{"compound": "(Mg, Sb) co-doped anatase TiO2 (1 Mg_Ti + 2 Sb_Ti in 16 f.u.)", "system": "space group C2, fully optimized lattice, most stable atomic arrangement found, axes referred to ideal anatase with a ≤ b", "method": "PBEsol on r2SCAN+rVV10 geometries", "remark": "not checked against measurements", "⟨Z*aa⟩ of Sb [e]": 5.93, "⟨Z*bb⟩ of Sb [e]": 5.93, "average dynamical effective charge of antimony in the c direction [e]": 4.83, "⟨Z*aa⟩ of Ti [e]": 6.07, "⟨Z*bb⟩ of Ti [e]": 6.07, "average dynamical effective charge of titanium in the c direction [e]": 5.51}